DFT results

Cu2Ni3Sn2 (space group Cm) by DFT-HSE06 → theoretical band gap E_g 0.00 eV
NaAuSe (space group P63/mmc) by DFT (LDA) → C44 8.86 GPa, VRH Poisson's ratio 0.377, longitudinal wave velocity of the polycrystalline aggregate 2.884 km/s, transverse elastic wave velocity in the polycrystal 1.281 km/s, θ_D^el 154.7 K